Formula & Space group & System & Method & Remark & Result & measured \\
\hline
CdI2-type stannic selenide & - & two-dimensional (2D) nanosheet, 2-layer slab & PBE+D3(BJ) & - & electron affinity χ 5.27 eV & SnSe2 (P-3m1): electron affinity 5.18 eV (n-type) \\
NiTeSe & P3m1 & (11-20) surface, 5.5 Å film & r²SCAN+rVV10 & - & work function 5.02 eV & - \\
Zr$_{4}$Ca$_{3}$BaO$_{12}$ & P$\bar{4}$2m & - & DFT (LDA) & - & directional harmonic mean hole mass ⟨1/m$_{h}$*⟩⁻¹ 0.938 m_e & - \\
T′-phase lanthanum copper oxide & - & (100) facet, t$_{film}$ = 5.9 Å & DFT-r2SCAN & doubtful & density of states N(E) averaged over approximately E$_{F}$ ± 0.2 eV 0.158 states/eV per atom & - \\
tungsten sulfide selenide (WSeS) & Cm & - & rev-vdW-DF2 & - & maximum zone-centre vibrational frequency of the computational cell 406.7 cm^-1; alloy formation enthalpy from the R3m parent compounds WS$_{2}$ and WSe$_{2}$ -1.972 meV atom⁻¹ & - \\
InSc$_{3}$Y$_{2}$N$_{6}$ & Pm & - & PET-MAD-S 1.6 (machine-learned potential) & - & ΔE$_{f}$ -1.67 eV per atom & - \\
TeSe$_{5}$ & P1 & selenium-site bismuth (site 1 of 5), 1/25 substitution & RPBE & doubtful: it includes the strain energy of another functional's geometry & ΔE$_{sub}$ 0.25 eV & - \\
AlGaInSb$_{3}$ & Imm2 & (100) facet, t$_{film}$ = 4.4 Å & DFT-PBEsol & - & mean nearest-neighbour distance 2.648 angstrom; geometric slab thickness excluding atomic radii 2.957 angstrom; smallest interatomic separation 2.606 angstrom & - \\
GeAsSe & - & neutral antisite arsenic on the germanium sublattice (site 1 of 2) in a sheet, calculated in a cell of 24 atoms & DFT-PBEsol & - & separation of the outermost nuclei along the surface normal 3.495 angstrom; mean radial displacement of the defect's first coordination shell (positive outward) 0.080 angstrom; maximum host-atom displacement Δr$_{max}$ 0.152 angstrom & - \\
Ni2SeTe & P4mm & - & DFT (LDA) & - & bulk modulus 68 GPa & - \\
HgCdSSe & R3m & (11$\bar{2}$0) facet, t$_{film}$ = 4.3 Å & DFT (LDA) & - & computed direct gap E$_{g}$,dir 1.580 eV & - \\
Td-tungsten(IV) telluride & - & two-dimensional (2D) nanosheet, layer count 1 & PET-OMat-S (machine-learned potential) & doubtful: it includes the strain energy of another functional's geometry & ΔE$_{f}$ -0.09 eV per atom & - \\